First-principles data

With DFT-r2SCAN, we obtain for interstitial Co in α-Al2O3 (space group R-3c) (charge +1, 2 unpaired electrons) an on-site spring constant k_min of cobalt in the most compliant direction of 16.6 eV/Å², an on-site force constant of Co along the intermediate principal axis of 16.6 eV/Å² and a maximum principal value of the onsite force-constant tensor Φ_ii of the cobalt atom of 25.4 eV/Å².